Relaxed structures from a DFT study of the reaction NiCp(NO)* → Ni(Cp)* + NO* on Ni-terminated δ-Ni2Si(100) (axes b < a < c) precovered with 7.6 H per nm²

They can include metastable forms and reference structures, such as a clean host or a free molecule. Learned potentials proposed many of the starting structures, and made any amorphous part.

A slab (H8Ni48Si24), relaxed in rev-vdW-DF2 with the first 32 atoms held:
80
Lattice="10.2355 0 0 -0.551 10.2207 0 0 0 22.5" pbc="T T F"
Ni 0.311 1.679 6
Ni 7.85 4.234 6
Ni 5.154 6.789 6
Ni 2.457 9.344 6
Ni 4.737 0.949 6.646
Ni 2.041 3.504 6.646
Ni 9.58 6.059 6.646
Ni 6.883 8.614 6.646
Si 9.008 0.055 6.872
Si 6.311 2.61 6.872
Si 3.615 5.165 6.872
Si 0.918 7.72 6.872
Si 2.542 1.332 7.232
Si -0.155 3.887 7.232
Si 7.384 6.443 7.232
Si 4.687 8.998 7.232
Ni 8.507 2.226 7.459
Ni 5.81 4.782 7.459
Ni 3.114 7.337 7.459
Ni 0.417 9.892 7.459
Ni 6.777 0.401 8.104
Ni 4.081 2.956 8.104
Ni 1.384 5.511 8.104
Ni 8.923 8.067 8.104
Ni 0.762 2.154 8.508
Ni 8.3 4.709 8.508
Ni 5.604 7.264 8.508
Ni 2.907 9.819 8.508
Ni 9.268 0.329 9.154
Ni 6.571 2.884 9.154
Ni 3.874 5.439 9.154
Ni 1.178 7.994 9.154
Si 4.984 1.224 9.324
Si 2.291 3.772 9.35
Si 9.841 6.318 9.328
Si 7.135 8.88 9.285
Si 8.754 2.489 9.742
Si 0.659 10.15 9.746
Si 6.057 5.039 9.778
Si 3.359 7.591 9.782
Ni 2.768 1.579 9.941
Ni 7.633 6.702 9.937
Ni 4.929 9.265 9.944
Ni 0.081 4.123 9.99
Ni 4.492 3.436 10.512
Ni 1.817 5.937 10.515
Ni 7.23 0.903 10.551
Ni 9.411 8.533 10.561
Ni 0.272 1.628 11.051
Ni 7.847 4.193 11.086
Ni 5.213 6.796 11.096
Ni 2.409 9.383 11.06
Ni 9.536 6.024 11.541
Ni 6.882 8.611 11.486
Ni 4.693 0.931 11.552
Ni 2.004 3.43 11.595
Si 6.255 2.542 12.071
Si 3.542 5.101 12.133
Si 0.857 7.661 12.116
Si 8.411 10.214 12.063
Ni 3.081 7.307 12.205
Si 2.526 1.307 12.292
Si -0.19 3.831 12.335
Si 7.368 6.43 12.298
Si 4.668 8.984 12.284
Ni 5.776 4.743 12.369
Ni 8.462 2.161 12.568
Ni 0.372 9.852 12.597
Ni 6.761 0.374 12.908
Ni 4.108 2.968 12.93
Ni 1.326 5.468 12.868
Ni 8.901 8.063 12.929
H 1.785 0.552 13.601
H 9.282 2.984 13.621
H 5.138 4.012 13.688
H 7.733 1.359 13.81
H 0.39 4.607 13.784
H 7.89 7.119 13.782
H -0.415 9.1 13.836
H 5.304 9.554 13.77
